First-principles data

Q: What does r2SCAN ΔSCF on r2SCAN+rVV10 geometries give for a C atom (in C2H6N; bonded to 3 H and N; one of 2 alike) of reacted SiH3(NMe2) (split into SiH3 (on Si) and C2H6N (on Si)) on clean Si(100)-p(2×2) with buckled dimers (areal coverage of 0.85 per square nanometer) (remark: its lab check passed, but had no case like this; other products may be lower)?
A: The C 1s binding energy (referenced to the vacuum level of the adsorbate-free surface, calibrated to one measured line) is 290.56 eV.

Task: estimate the scalar-relativistic Hartree-Fock result for a free pair of neutral fluorine and bromine atoms (pair energy minus the sum of the isolated-atom energies, lowest state found) (remark: not checked against measurements).
Answer: pair potential V(r) at r = 1 Å 42.36 eV, pair potential V(r) at r = 1.1 Å 23.39 eV, pair potential V(r) at r = 1.2 Å 12.42 eV, pair potential V(r) at r = 1.3 Å 6.113 eV, pair potential V(r) at r = 1.4 Å 2.568 eV and pair potential V(r) at r = 1.5 Å 0.681 eV